Calculated properties

cubic ZrCo2 (#227), V_Zr⁰ defect, 24-atom cell; DFT-PBEsol; mean density of states in a window of roughly ±0.4 eV centred on EF 1.347 states/eV per atom
fcc In, Cd_In defect, 1 in 27; DFT-r2SCAN; mean density of states in a window of roughly ±0.4 eV centred on EF 0.430 states/eV per atom
SrRh2 (Fd-3m); DFT-PBEsol; mean density of states in a window of roughly ±0.4 eV centred on EF 1.242 states/eV per atom
hexagonal ZrRuSi (#189); PW91; mean density of states in a window of roughly ±0.4 eV centred on EF 0.477 states/eV per atom
tetragonal WGe2 (#139); optB88-vdW; mean density of states in a window of roughly ±0.4 eV centred on EF 0.293 states/eV per atom
rhombohedral Hf8C5 (#166); DFT-r2SCAN; mean density of states in a window of roughly ±0.4 eV centred on EF 0.361 states/eV per atom
orthorhombic Hf2Ta3C5 (#71); DFT-PBEsol; mean density of states in a window of roughly ±0.4 eV centred on EF 0.272 states/eV per atom
tetragonal FeN (#119), Se_N defect, under +2.4% of biaxial strain in the (001) plane, 12.5% Se; DFT (LDA); mean density of states in a window of roughly ±0.4 eV centred on EF 0.810 states/eV per atom; spin polarisation in the vicinity of the Fermi level -16.04 %; cell spin magnetic moment 2.176 μ_B; maximum atom-resolved spin moment 0.554 μ_B
orthorhombic AgCu5Sn2 (#25), In_Ag defect, 1 in 4; vdW-DF-C09; mean density of states in a window of roughly ±0.4 eV centred on EF 0.241 states/eV per atom
orthorhombic Na4Fe3ZnAs4 (#25); WC; mean density of states in a window of roughly ±0.4 eV centred on EF 0.645 states/eV per atom; spin polarisation in the vicinity of the Fermi level -29.89 %; maximum atom-resolved spin moment 2.425 μ_B
alpha-Co2Si, V_Co⁰ defect (site 1 of 2), 24-atom cell; DFT-PBE; mean density of states in a window of roughly ±0.4 eV centred on EF 0.984 states/eV per atom; spin polarisation in the vicinity of the Fermi level -8.90 %; cell spin magnetic moment 4.028 μ_B; maximum atom-resolved spin moment 0.442 μ_B
hexagonal Cu3Zn (#187); DFT-PBE; mean density of states in a window of roughly ±0.4 eV centred on EF 0.311 states/eV per atom
hexagonal MoTaS4 (#187); PBE+D3(BJ); mean density of states in a window of roughly ±0.4 eV centred on EF 0.331 states/eV per atom
tetragonal W14TaMo (#121); DFT-PBE; mean density of states in a window of roughly ±0.4 eV centred on EF 0.449 states/eV per atom; E_mix (ref. W7Mo and W7Ta, both P-4m2) -5.475 meV/atom
tetragonal Hf3TiC2N2 (#99); r2SCAN+SOC; mean density of states in a window of roughly ±0.4 eV centred on EF 0.228 states/eV per atom
orthorhombic ordered Sn0.125Ge0.875 (#25), Ge_Sn⁰ defect, 32-atom cell; DFT-PBE; mean density of states in a window of roughly ±0.4 eV centred on EF 0.057 states/eV per atom
TaN (P-6m2), Hf substituting for Ta, under -2.4% of biaxial strain in the (0001) plane, 25% Hf; r2SCAN+SOC; mean density of states in a window of roughly ±0.4 eV centred on EF 0.322 states/eV per atom
perovskite YTiO3; DFT-PBEsol; mean density of states in a window of roughly ±0.4 eV centred on EF 0.403 states/eV per atom; spin polarisation in the vicinity of the Fermi level 73.26 %; maximum atom-resolved spin moment 0.796 μ_B [experiment: ordered moment = 0.77 μB (powder, for Ti, low temperature, neutron diffraction)]
trigonal TaSi2C3 (#156), Nb_Ta defect (site 2 of 2), 1 in 8; DFT-PBEsol; mean density of states in a window of roughly ±0.4 eV centred on EF 0.216 states/eV per atom
orthorhombic FeAl6 (#63), O_i⁰ defect, 28-atom cell; DFT-PBEsol; mean density of states in a window of roughly ±0.4 eV centred on EF 0.358 states/eV per atom
cubic Mo6IrPt (#200), Mo_Ir⁰ defect, 32-atom cell; DFT-r2SCAN; mean density of states in a window of roughly ±0.4 eV centred on EF 0.963 states/eV per atom
orthorhombic ordered MoSi0.5Ge1.5 (#26), V_Si⁰ defect, 24-atom cell; optB86b-vdW; mean density of states in a window of roughly ±0.4 eV centred on EF 0.416 states/eV per atom
orthorhombic Ta5B6 (#65); r2SCAN+SOC; mean density of states in a window of roughly ±0.4 eV centred on EF 0.239 states/eV per atom
monoclinic ordered Hf0.125Ti0.875Si (#6); DFT-PBE; mean density of states in a window of roughly ±0.4 eV centred on EF 0.402 states/eV per atom
W2MoGeSi5 (I4mm), neutral Si vacancy (site 2 of 5), 36-atom cell; DFT-PBE; mean density of states in a window of roughly ±0.4 eV centred on EF 0.276 states/eV per atom
trigonal Ge3Si2C (#156), Si_C⁰ defect, 24-atom cell; DFT (LDA); mean density of states in a window of roughly ±0.4 eV centred on EF 0.120 states/eV per atom
MoAl12 (Im-3), neutral B interstitial, 26-atom cell; RPBE; mean density of states in a window of roughly ±0.4 eV centred on EF 0.296 states/eV per atom
Si3C2Ge (I-4m2); DFT-PBEsol; mean density of states in a window of roughly ±0.4 eV centred on EF 0.208 states/eV per atom
A15 Nb3Al (#223), Zr_Nb defect, 4.17% Zr; DFT-r2SCAN (remark: doubtful: the average over energy may be far from the value at the Fermi level itself, and can even change the other way); mean density of states in a window of roughly ±0.4 eV centred on EF 1.172 states/eV per atom
orthorhombic ordered Hf0.5Ti0.5Si2 (#38), V_Ti⁰ defect, 30-atom cell; DFT-r2SCAN; mean density of states in a window of roughly ±0.4 eV centred on EF 0.225 states/eV per atom
monoclinic ordered PtGe0.375Si0.625 (#6), Bi_Ge defect (next to 2 Ge and 6 Pt), 1 in 6; r2SCAN+SOC; mean density of states in a window of roughly ±0.4 eV centred on EF 0.287 states/eV per atom
NbWTe4 (P-6m2), I substituting for Te (next to 3 W), 1 in 16; DFT-PBE (remark: doubtful: the average over energy may be far from the value at the Fermi level itself, and can even change the other way); mean density of states in a window of roughly ±0.4 eV centred on EF 0.459 states/eV per atom